{"formula": "Sc6Mn3AlGa2C3", "sg": "C2/m", "xc": "DFT-r2SCAN", "near-Fermi-level density of states (DOS, window half-width ≈ 0.4 eV) [states/eV per atom]": 0.369, "excess enthalpy over a mechanical mixture of P4/mmm Sc₂MnGaC and P4/mmm Sc₂MnAlC [meV per atom]": -0.592}
{"formula": "Y₂ScZr₃N₆(0 1 0) surface", "sg": "C2/m, monoclinic", "case": "9.8 Å film", "xc": "HISS+SOC", "remark": "doubtful: it includes the strain energy of another functional's geometry", "surface energy σ [J/m^2]": 2.67}
{"formula": "La2Ni4AlP3", "sg": "P-4m2", "xc": "PBEsol+DMFT", "maximum long-time d-shell magnetic moment in the paramagnetic phase [μ_B]": 0.081, "largest instantaneous d-shell magnetic moment [μ_B]": 1.012}
{"formula": "ZrSn2S3Se3", "sg": "P3m1", "case": "P substituting for S (site 3 of 3), 1 in 12", "xc": "SevenNet-0+D3(BJ) (machine-learned potential)", "substitutional energy [eV]": 1.08}
{"formula": "Ca₃ZnO₄", "sg": "Pmn2₁, orthorhombic", "xc": "AM05", "calculated widest gap in the density of states around E_F [eV]": 2.561, "calculated energy gap between occupied and unoccupied states [eV]": 2.561}
{"formula": "beta-Cr2N", "sg": "P-31m", "case": "Fe substituting for Cr, 16.7% Fe", "xc": "MVS", "remark": "doubtful", "near-Fermi-level density of states (DOS, window half-width ≈ 0.4 eV) [states/eV per atom]": 0.786, "DOS spin polarization near E_F [%]": -33.06, "total magnetic moment per cell [μ_B]": 0.839, "largest on-site spin moment [μ_B]": 2.753}
{"formula": "Ca₃Cu₄Ga₄", "sg": "I-43m, cubic", "xc": "r2SCAN+SOC", "near-Fermi-level density of states (DOS, window half-width ≈ 0.4 eV) [states/eV per atom]": 0.418}
{"formula": "Sc₃Zn₂Ga", "sg": "P4/mmm, tetragonal", "case": "neutral point defect V_Sc (next to 4 Ga and 4 Zn), 24-atom cell, from the pure elements", "xc": "DFT-PBEsol", "defect formation energy [eV]": 2.14}
{"formula": "TiSnPtSe₆", "sg": "P312, trigonal", "case": "atomically thin sheet, 1 layer", "xc": "DFT-r2SCAN", "ionization potential (IP) [eV]": 5.91}
{"formula": "CuIn₅Se₈", "sg": "C2, monoclinic", "case": "neutral point defect V_In (site 2 of 4), 28-atom cell, from the pure elements", "xc": "WC", "remark": "doubtful: it includes the strain energy of another functional's geometry", "defect formation energy [eV]": 3.20}
{"formula": "alpha-V2O5", "sg": "Pmmn", "case": "Sc substituting for V, 1 in 8", "xc": "DSH", "calculated widest gap in the density of states around E_F [eV]": 4.136, "calculated energy gap between occupied and unoccupied states [eV]": 4.136, "total magnetic moment per cell [μ_B]": 2, "largest on-site spin moment [μ_B]": 1.472, "measured": "undoped V2O5 (orthorhombic, Pmmn): optical gap = 2.2 eV (single crystal, optical absorption edge)"}
{"formula": "lead selenate(0 0 1) surface", "sg": "P2₁/c, monoclinic", "case": "7.0 Å film", "xc": "MACE-MPA-0 (machine-learned potential)", "surface energy σ [J/m^2]": 0.22}
{"formula": "PdSi₁₅O₃₂", "sg": "P1, triclinic", "xc": "DFT-PBEsol", "largest on-site spin moment [μ_B]": 0.715}
{"formula": "sodium manganese trichloride", "sg": "R-3, rhombohedral", "case": "neutral point defect V_Mn, 30-atom cell, from the pure elements", "xc": "PET-OMat-S (machine-learned potential)", "defect formation energy [eV]": 2.62}
{"formula": "Hf₄ZrC₅(1 1 0) surface", "sg": "I4/mmm, tetragonal", "case": "9.2 Å film", "xc": "r2SCAN+SOC", "remark": "doubtful: it includes the strain energy of another functional's geometry", "surface energy σ [J/m^2]": 1.86}
{"formula": "KCrS2O8", "sg": "P-3", "case": "F substituting for O (4-fold site), 1 in 24", "xc": "GW (G0W0 from r2SCAN)", "calculated widest gap in the density of states around E_F [eV]": 2.841}